First-principles data

Within r2SCAN, sigma-5 (310)[001] symmetric tilt grain boundary in fcc Rh with Mo impurity (substituting for Rh 1.8 Å from the boundary plane, one solute atom per 0.91 nm²) (remark: this method missed its lab check) is found to have a segregation energy relative to a substitutional site in bulk Rh (negative = favorable segregation) of 0.06 eV.